compound  system  theory  remark  result
a-InGaO (In:Ga = 2:1)  Ga atom (bonded to 4 O; 2.60 Å from the defect) at interstitial H (charge -1; as a hydroxyl; nearest metals In at 2.5 Å, Ga at 2.6 Å, In at 2.6 Å, In at 2.7 Å and In at 3.3 Å)  HSE06 on r²SCAN geometries  such values missed their lab check; a learned potential made the glass; metals trap two of the electrons, and in HSE06 such forms are almost never as stable as charge +1  ⁷¹Ga quadrupolar coupling constant C_Q 16.0 MHz
a-InGaO (In:Ga = 1:5)  Ga atom (bonded to 5 O; 3.67 Å from the defect) at an O vacancy holding two H (charge +2; as one H on metal and a hydroxyl; the missing O was bonded to 3 Ga; nearest metals Ga at 1.9 Å, Ga at 2.2 Å, Ga at 2.3 Å, In at 3.5 Å and Ga at 3.7 Å)  LAK on r²SCAN geometries  such values missed their lab check; a learned potential made the glass  ⁷¹Ga quadrupolar coupling constant C_Q 21.5 MHz
a-GaZnO (Ga:Zn = 1:2)  Ga atom (neighbours O at 1.87, 1.89 and 1.91 Å; H at 1.52 Å; nearest metal Zn at 2.87 Å; 1.52 Å from the defect) at interstitial H (charge -1; as H on metal; nearest metals Ga at 1.5 Å, Ga at 2.6 Å, Zn at 2.9 Å, Zn at 3.0 Å and Ga at 3.1 Å)  LAK on r²SCAN geometries  such values missed their lab check; a learned potential made the glass; usually not the lowest form at this charge; includes a lasting rearrangement of the glass  ⁷¹Ga quadrupolar coupling constant C_Q -30.6 MHz; electric-field-gradient (EFG) asymmetry η 0.66
Ga2O3 in the amorphous phase  Ga atom (bonded to 4 O at 1.82 to 1.86 Å) (the lower in coupling of 2 such), pristine, quenched model 8  HSE06 on r²SCAN geometries  such values missed their lab check; a learned potential made the glass  ⁷¹Ga quadrupolar coupling constant C_Q -14.4 MHz
a-InGaZnO (In:Ga:Zn = 1:3:2)  Ga atom (bonded to 4 O; 3.55 Å from the defect) (the higher in coupling of 2 such) at interstitial H (charge +1; as a hydroxyl; nearest metals Zn at 2.4 Å, In at 2.5 Å, Zn at 2.6 Å, Ga at 2.8 Å and Zn at 3.5 Å)  DFT (r2SCAN)  such values missed their lab check; a learned potential made the glass  ⁷¹Ga quadrupolar coupling constant C_Q 11.1 MHz; electric-field-gradient (EFG) asymmetry η 0.82
a-GaZnO (Ga:Zn = 1:1)  Ga atom (neighbours O at 1.82, 1.84, 1.90 and 1.95 Å; nearest metal Ga at 3.06 Å; 2.1 Å from the defect) at an O vacancy (charge +2; the missing O was bonded to 2 Ga and 1 Zn; nearest metals Zn at 2.1 Å, Ga at 2.1 Å, Ga at 2.5 Å, Ga at 3.1 Å and Ga at 3.7 Å)  HSE06 on r²SCAN geometries  such values missed their lab check; a learned potential made the glass; includes a lasting rearrangement of the glass  ⁷¹Ga quadrupolar coupling constant C_Q 26.2 MHz; electric-field-gradient (EFG) asymmetry η 0.60
a-InGaZnO (In:Ga:Zn = 1:4:1)  Ga atom (bonded to 5 O at 1.88 to 2.03 Å), pristine, quenched model 8  HSE06 on r²SCAN geometries  such values missed their lab check; a learned potential made the glass; the sign means little, as η is near 1  ⁷¹Ga quadrupolar coupling constant C_Q -20.4 MHz
amorphous Ga-Zn oxide (Ga:Zn = 1:5)  Ga atom (bonded to 4 O; 2.80 Å from the defect) at interstitial H (charge -1; as a hydroxyl; nearest metals Zn at 2.4 Å, Zn at 2.5 Å, Zn at 2.5 Å, Zn at 2.6 Å and Ga at 2.8 Å)  HSE06 on r²SCAN geometries  such values missed their lab check; a learned potential made the glass; metals trap two of the electrons, and in HSE06 such forms are almost never as stable as charge +1; includes a lasting rearrangement of the glass  ⁷¹Ga quadrupolar coupling constant C_Q -14.6 MHz
a-InGaZnO (In:Ga:Zn = 3:2:1)  Ga atom (bonded to 4 O; 3.77 Å from the defect) at interstitial H (charge -1; as a hydroxyl; nearest metals Ga at 2.6 Å, In at 2.7 Å, In at 2.8 Å, In at 3.0 Å and In at 3.4 Å)  HSE06 on r²SCAN geometries  such values missed their lab check; a learned potential made the glass; it may ionize in a larger cell; metals trap two of the electrons, and in HSE06 such forms are almost never as stable as charge +1  ⁷¹Ga quadrupolar coupling constant C_Q 15.8 MHz
amorphous Ga-Zn oxide (Ga:Zn = 5:1)  Ga atom (bonded to 5 O; to 4 O without the defect; 2.56 Å from the defect) at interstitial H (charge +1; as a hydroxyl; nearest metals Ga at 2.5 Å, Ga at 2.6 Å, Ga at 2.6 Å, Ga at 2.7 Å and Ga at 3.3 Å)  HSE06 on r²SCAN geometries  such values missed their lab check; a learned potential made the glass; includes a lasting rearrangement of the glass  ⁷¹Ga quadrupolar coupling constant C_Q -13.7 MHz
a-InGaZnO (In:Ga:Zn = 3:1:2)  Ga atom (bonded to 4 O; 2.96 Å from the defect) at an O vacancy holding one H (charge -1; as H on metal; the missing O was bonded to 1 In and 2 Zn; nearest metals Zn at 1.8 Å, In at 1.9 Å, Zn at 1.9 Å, In at 3.1 Å and Ga at 3.5 Å)  LAK on r²SCAN geometries  such values missed their lab check; a learned potential made the glass; it may ionize in a larger cell; metals trap two of the electrons, and in HSE06 such forms are almost never as stable as charge +1  ⁷¹Ga quadrupolar coupling constant C_Q 6.1 MHz
a-InGaO (In:Ga = 1:1)  Ga atom (bonded to 4 O; 2.34 Å from the defect) at an O vacancy (charge +2; the missing O was bonded to 3 Ga; nearest metals Ga at 2.0 Å, Ga at 2.2 Å, Ga at 2.3 Å, Ga at 3.2 Å and In at 3.5 Å)  LAK on r²SCAN geometries  such values missed their lab check; a learned potential made the glass  ⁷¹Ga quadrupolar coupling constant C_Q 28.3 MHz
a-InGaO (In:Ga = 1:2)  Ga atom (with a share of the trapped electrons; neighbours O at 1.84, 1.90 and 1.93 Å; nearest metal Ga at 2.64 Å; 1.62 Å from the defect) at an O vacancy (charge 0; the missing O was bonded to 1 In and 3 Ga; nearest metals Ga at 1.6 Å, Ga at 1.7 Å, Ga at 2.3 Å, In at 2.7 Å and Ga at 3.2 Å)  HSE06 on r²SCAN geometries  such values missed their lab check; a learned potential made the glass  ⁷¹Ga quadrupolar coupling constant C_Q -13.7 MHz; electric-field-gradient (EFG) asymmetry η 0.65
a-GaZnO (Ga:Zn = 2:1)  Ga atom (bonded to 4 O; 3.57 Å from the defect) at an O vacancy (charge +2; the missing O was bonded to 2 Ga and 1 Zn; nearest metals Zn at 2.6 Å, Zn at 3.0 Å, Ga at 3.1 Å, Ga at 3.2 Å and Ga at 3.6 Å)  HSE06 on r²SCAN geometries  such values missed their lab check; a learned potential made the glass  ⁷¹Ga quadrupolar coupling constant C_Q -7.9 MHz
a-InGaZnO (In:Ga:Zn = 1:2:1)  Ga atom (bonded to 4 O; 2.09 Å from the defect) at an O vacancy with one H 3.9 Å away (charge -1; as H on metal; the missing O was bonded to 2 Ga and 1 Zn; the metals nearest to the vacant site are Ga at 1.3 Å, Ga at 2.1 Å, In at 2.1 Å, Ga at 3.3 Å and Ga at 3.4 Å)  HSE06 on r²SCAN geometries  such values missed their lab check; a learned potential made the glass; metals trap two of the electrons, and in HSE06 such forms are almost never as stable as charge +1  ⁷¹Ga quadrupolar coupling constant C_Q -12.5 MHz
amorphous InGaZnO4 (cooled at 3 K/ps)  Ga atom (bonded to 4 O; 3.28 Å from the defect) at an O vacancy holding one H (charge -1; as H on metal; the missing O was bonded to 2 In and 1 Zn; nearest metals In at 1.8 Å, In at 1.9 Å, Zn at 2.2 Å, Ga at 3.3 Å and Zn at 3.5 Å)  DFT (r2SCAN)  such values missed their lab check; a learned potential made the glass; it may ionize in a larger cell; metals trap two of the electrons, and in HSE06 such forms are almost never as stable as charge +1  ⁷¹Ga quadrupolar coupling constant C_Q -10.9 MHz; electric-field-gradient (EFG) asymmetry η 0.85